We ran r²SCAN+D3(BJ) on a sheet of CdCl2 (R-3m) (5 layers) and found that its mean distance to the closest neighbouring atom is 2.640 Å, its height difference Δz between the highest and lowest atoms is 26.33 Å and its mean layer spacing is 5.863 Å.

When TiZrS4(010) (P21/m) (3.7 Å film) is calculated with DFT-PBEsol, the mean distance to the closest neighbouring atom is 2.313 Å, the distance between the top and bottom atomic planes of the slab is 3.357 Å and the shortest interatomic contact is 2.198 Å.

When the (110) facet of NbFeSb (niobium iron antimonide) (F-43m) (16.8 Å film) is calculated with DFT-r2SCAN (remark: doubtful), the mean distance to the closest neighbouring atom is 2.494 Å, the distance between the top and bottom atomic planes of the slab is 15.03 Å and the shortest interatomic contact is 2.344 Å.

When the (10-10) surface of 2H-GaCuO2 (P63/mmc) (13.1 Å film) is calculated with DFT-PBE, the mean distance to the closest neighbouring atom is 1.895 Å, the distance between the top and bottom atomic planes of the slab is 12.17 Å and the shortest interatomic contact is 1.856 Å.

When Mo3RbTe3(0001) (P63/m) (11.4 Å film) is calculated with DFT-PBEsol, the mean distance to the closest neighbouring atom is 2.812 Å, the distance between the top and bottom atomic planes of the slab is 9.345 Å and the shortest interatomic contact is 2.455 Å.

We ran DFT-PBE on the (11-20) facet of ScAlO3 (scandium orthoaluminate) (R3c) (7.7 Å film) and found that its mean distance to the closest neighbouring atom is 1.894 Å, its distance between the top and bottom atomic planes of the slab is 6.721 Å and its shortest interatomic contact is 1.814 Å.

We ran PBE+D3(BJ) on a two-dimensional crystal of Sb2S3 (diantimony trisulfide) (R-3m) (3 layers) and found that its mean distance to the closest neighbouring atom is 2.707 Å, its height difference Δz between the highest and lowest atoms is 24.65 Å and its mean layer spacing is 9.078 Å.

When a slab model of the (100) surface of HfO2 (hafnium(IV) oxide) (about 7 Å thick, with Se for the outermost O) is calculated with DFT-PBEsol, the mean distance to the closest neighbouring atom is 2.169 Å, the height difference Δz between the highest and lowest atoms is 7.816 Å and the nearest-neighbour distance from a substitution site to the rest of the slab is 2.649 Å.

When the (111) surface of Cu (Fm-3m) (12.4 Å film) is calculated with DFT-PBEsol, the mean distance to the closest neighbouring atom is 2.522 Å, the distance between the top and bottom atomic planes of the slab is 10.29 Å and the shortest interatomic contact is 2.520 Å.

When a slab model of the (100) surface of MoWSi4 (about 8 Å thick ({001} on the underlying tetragonal axes), with Al for the outermost Si) is calculated with DFT-PBEsol, the mean distance to the closest neighbouring atom is 2.591 Å, the height difference Δz between the highest and lowest atoms is 6.593 Å and the nearest-neighbour distance from a substitution site to the rest of the slab is 2.624 Å.

We ran DFT-PBE on Al2Cu3Ni3(11-20) (R-3m) (6.1 Å film) and found that its mean distance to the closest neighbouring atom is 2.446 Å, its distance between the top and bottom atomic planes of the slab is 4.133 Å and its shortest interatomic contact is 2.388 Å.

We ran DFT (LDA) on the (100) surface of MoIrCuAl6 (I4mm) (8.0 Å film) and found that its mean distance to the closest neighbouring atom is 2.466 Å, its distance between the top and bottom atomic planes of the slab is 6.226 Å and its shortest interatomic contact is 2.406 Å.

When ZnBe3STeSe2(010) (Cm) (3.8 Å film) is calculated with DFT-PBE, the mean distance to the closest neighbouring atom is 2.152 Å, the distance between the top and bottom atomic planes of the slab is 3.932 Å and the shortest interatomic contact is 1.979 Å.

When Zintl phase sodium thallide(001) (9.3 Å film) is calculated with DFT-PBEsol, the mean distance to the closest neighbouring atom is 3.234 Å, the distance between the top and bottom atomic planes of the slab is 8.107 Å and the shortest interatomic contact is 3.175 Å.

When a two-dimensional crystal of Ga2TeS (R3m) (4 layers) is calculated with r²SCAN+D3(BJ), the mean distance to the closest neighbouring atom is 2.461 Å, the height difference Δz between the highest and lowest atoms is 28.81 Å and the mean layer spacing is 8.033 Å.

We ran DFT-PBEsol on NiPt3Co2(100) (C2/m) (19.6 Å film) and found that its mean distance to the closest neighbouring atom is 2.565 Å, its distance between the top and bottom atomic planes of the slab is 17.45 Å and its shortest interatomic contact is 2.540 Å.